Q: What does PBEsol give for RuPtS4 in Cmmm?
A: The volume is 18 Å³ per atom.

Task: estimate the PBE result for LaSbTe3 in P2_1/m.
Answer: energy of formation -0.7 eV per atom

Q: What does AM05 give for fluorite-type cobalt disilicide in Fm-3m?
A: The density of states within about 0.2 eV of the Fermi level is 0.336 states/eV per atom and the mean Fermi velocity is 7.597 10⁵ m/s.

Task: estimate the PBEsol result for Sn2ZrTiO6 in Pmm2 (remark: doubtful).
Answer: mean electron mass 0.32 electron masses

Q: What does PBE give for ScInN2 in P-3m1 (+1.2% uniaxial strain along [0001])?
A: The volume is 12 Å³ per atom.

Task: estimate the PBEsol result for Ni2AgSn in Fm-3m.
Answer: volume 14 Å³ per atom

Q: What does PBEsol give for MgCd2ZnO4 in P3m1?
A: The elastic constant C13 is 92.55 GPa, the elastic constant C33 is 194.7 GPa, the elastic constant C44 is 21.19 GPa, the Poisson's ratio (Hill average) is 0.390, the longitudinal speed of sound in a polycrystal is 5.123 km/s and the transverse speed of sound in a polycrystal is 2.174 km/s.

Task: estimate the PET-MAD-S 1.6 (machine-learned potential) result for RbClF2 in R-3m.
Answer: bulk modulus 25 GPa

Q: What does optB88-vdW give for GaIn3O6 in Pm (+3% strain applied along the [100] axis)?
A: The computed smallest direct gap is 0.991 eV.

Task: estimate the PBEsol result for CoNiAl2 in P4/mmm.
Answer: lowest optical phonon at the zone centre (negative if imaginary) 187.2 cm⁻¹

Q: What does HSE06 give for ScNiBi in F-43m (with the lattice vectors of ScNiSb)?
A: The largest spin moment on one atom is 0.000 μB.

Q: What does WC give for InAlO3 in C2/m (+4.5% uniaxial deformation along [001], cell otherwise fixed)?
A: The mean electron mass is 0.27 electron masses.

Q: What does PBE give for c-boron phosphide (biaxial ε∥ = +0.8%, (001) plane)?
A: The density is 2.917 g/cm³, the mean distance to the nearest neighbour is 1.977 Å, the shortest distance from P to its first shell of neighbours is 1.977 Å, the longest distance from P to its first shell of neighbours is 1.977 Å and the strain normal to the (001) plane is -0.344 %.
When unstrained BP (cubic, F-43m) is measured, the density is 2.97 g/cm³ (theoretical density).

Q: What does PBE give for LaTaO4 (lanthanum tantalate) in P-4m2 (remark: doubtful)?
A: The mean electron mass is 0.87 electron masses.

Q: What does revPBE give for body-centered cubic tungsten?
A: The bulk modulus is 299 GPa.
Experiment gives W (Im-3m) a bulk modulus of 311 GPa (bcc, single crystal, 300 K, adiabatic).

Q: What does PBEsol give for a freestanding sheet of MoZrTaSe6?
A: The density of states within about 0.2 eV of the Fermi level is 0.566 states/eV per atom and the largest spin moment on one atom is 0.000 μB.

Task: estimate the PET-OMat-S (machine-learned potential) result for GaVCSn in P3m1 (remark: without LO-TO splitting).
Answer: top optical phonon 750 cm⁻¹

Q: What does LDA give for alpha-titanium in P6_3/mmc (remark: doubtful)?
A: The mean Fermi velocity is 2.537 10⁵ m/s.

Task: estimate the MACE-MPA-0 (machine-learned potential) result for Fe (iron) in Fm-3m.
Answer: bulk modulus 64 GPa
Experiment gives Fe (bcc, Im-3m) a bulk modulus of 168 GPa.

Q: What does r2SCAN give for Ga6Al2P7As in P3m1 (+1.5% biaxial strain in the (0001) plane)?
A: The volume is 21 Å³ per atom.

Q: What does PBE+D4 give for In3PAsSb in Cm?
A: The energy of formation is -0.1 eV per atom.

Q: What does rSCAN give for BaSrHf2O6 in Fm-3m?
A: The computed smallest direct gap is 4.226 eV.

Task: estimate the PET-OMAD-S (machine-learned potential) result for Ta2CSi in R-3m.
Answer: elastic constant C11 250.9 GPa, elastic constant C12 151.8 GPa, elastic constant C13 181.0 GPa, elastic constant C33 304.8 GPa and elastic constant C44 -39.19 GPa

Task: estimate the optB88-vdW result for MgIn2HfO6 in P-3m1 (remark: doubtful).
Answer: hole mass (harmonic mean over directions) 1.615 m_e